{"formula": "monoclinic C2H8BrN", "sg": "C2/c, #15", "xc": "r2SCAN+rVV10", "⟨q_Bader⟩(C) [e]": 0.25, "⟨q_Bader⟩(H) [e]": 0.17, "⟨q_Bader⟩(N) [e]": -1.12, "⟨q_Bader⟩(Br) [e]": -0.74}
{"formula": "tetragonal Ca2CoIr3Ge4", "sg": "P-4m2, #115", "xc": "DFT (r2SCAN)", "⟨q_Bader⟩(Ca) [e]": 1.44, "⟨q_Bader⟩(Co) [e]": -0.07, "⟨q_Bader⟩(Ir) [e]": -1.25, "⟨q_Bader⟩(Ge) [e]": 0.23}
{"formula": "trigonal Rh3Zn2Sn", "sg": "P-3m1, #164", "xc": "DFT (r2SCAN)", "⟨q_Bader⟩(Rh) [e]": -0.60, "⟨q_Bader⟩(Zn) [e]": 0.49, "⟨q_Bader⟩(Sn) [e]": 0.81}
{"formula": "monoclinic RaTe2", "sg": "C2/c, #15", "xc": "r2SCAN+rVV10", "⟨q_Bader⟩(Ra) [e]": 1.46, "⟨q_Bader⟩(Te) [e]": -0.73}
{"formula": "monoclinic C5H9NO", "sg": "P2_1/c, #14", "xc": "r2SCAN+rVV10", "⟨q_Bader⟩(C) [e]": 0.43, "⟨q_Bader⟩(H) [e]": 0.05, "⟨q_Bader⟩(O) [e]": -1.27, "⟨q_Bader⟩(N) [e]": -1.29}
{"formula": "Cs2Co3FeF12", "sg": "R-3m", "xc": "r2SCAN+U", "⟨q_Bader⟩(Cs) [e]": 0.95, "⟨q_Bader⟩(Co) [e]": 1.74, "⟨q_Bader⟩(Fe) [e]": 2.14, "⟨q_Bader⟩(F) [e]": -0.77}
{"formula": "rhombohedral Ba2Pd6SbAs", "sg": "R-3m, #166", "xc": "DFT (r2SCAN)", "⟨q_Bader⟩(Ba) [e]": 1.36, "⟨q_Bader⟩(Pd) [e]": -0.45, "⟨q_Bader⟩(Sb) [e]": 0.11, "⟨q_Bader⟩(As) [e]": -0.13}
{"formula": "monoclinic Ra2CeNbO6", "sg": "C2/m, #12", "xc": "r2SCAN+U", "⟨q_Bader⟩(Ra) [e]": 1.62, "⟨q_Bader⟩(Ce) [e]": 2.07, "⟨q_Bader⟩(Nb) [e]": 2.86, "⟨q_Bader⟩(O) [e]": -1.36}